DFT results

Task: estimate the DFT (PBE) result for La1 Tm1 (P-6m2, no. 187).
Answer: ΔH_f 0.0 eV atom⁻¹

Task: estimate the optB88-vdW result for Hf1 S4 Zr1 (P-4m2, no. 115) (remark: doubtful: it includes the strain energy of another functional's geometry).
Answer: ΔH_f -1.7 eV atom⁻¹

Task: estimate the DFT (PBE) result for Ga1 Ho1 Ni1 (Pnma, no. 62).
Answer: ΔH_f -0.7 eV atom⁻¹

Q: What does DFT (PBE) give for Al1 Ga5 Sb6 (Cm, no. 8)?
A: The ΔH_f is -0.2 eV atom⁻¹.

Q: What does DFT (PBE) give for CdPTe3 (R-3) (remark: doubtful: it includes the strain energy of another functional's geometry)?
A: The ΔH_f is -0.1 eV atom⁻¹.

Task: estimate the DFT (PBE) result for Ga4 S2 Se1 Te1 (Fmm2, no. 42) (remark: doubtful: it includes the strain energy of another functional's geometry).
Answer: ΔH_f -0.5 eV atom⁻¹

Q: What does PET-OMAD-S+D3(BJ) (machine-learned potential) give for Ge1 N8 Si5 (Pm, no. 6)?
A: The ΔH_f is -1.1 eV atom⁻¹.

Q: What does PBE+U give for Ca1 Ge2 Mn1 O7 (Ama2, no. 40)?
A: The ΔH_f is -2.1 eV atom⁻¹.

Q: What does DFT (PBEsol) give for CuPt-ordered InGaSb2?
A: The ΔH_f is -0.1 eV atom⁻¹.

Task: estimate the PBE+U result for Ba4 Cr5 O14 Sr1 (P-3m1, no. 164).
Answer: ΔH_f -2.6 eV atom⁻¹

Task: estimate the DFT-LDA result for Br3 Cl3 Ru2 (Pm, no. 6) (remark: doubtful: it includes the strain energy of another functional's geometry).
Answer: ΔH_f -0.7 eV atom⁻¹

Q: What does DFT (PBE) give for Dy2 Mn1 Si4 (Cmcm, no. 63)?
A: The ΔH_f is -0.5 eV atom⁻¹.